First-principles data

1. SiO2 on the polar faces of 4H-SiC (model 4), C dangling bond (backed by three C, a C on a Si site of the top layer) (charge +1; 1.2 Å into the 4H-SiC from the interface at the Si face (0001) of 4H-SiC; nearest its centre are C at 0.0 Å, C at 1.5 Å and C at 1.5 Å) in a stack: PBEsol on HSE06 geometries (remark: atoms' shifts narrowly missed their lab check; one small model of the interface) defect-induced C 1s BE shift in the initial-state approximation (one atom, 0.0 Å from the defect center) 1.95 eV, average initial-state C 1s BE shift due to the defect for 3 atoms 1.5 Å from its center 1.00 eV, average initial-state Si 2p BE shift due to the defect for 2 atoms 2.7 Å from its center 0.81 eV, defect-induced Si 2p BE shift in the initial-state approximation (one atom, 2.8 Å from the defect center) 0.80 eV, defect-induced C 1s BE shift in the initial-state approximation (one atom, 2.8 Å from the defect center) 0.57 eV, average initial-state Si 2p BE shift due to the defect for 4 atoms 3.0 Å from its center 0.58 eV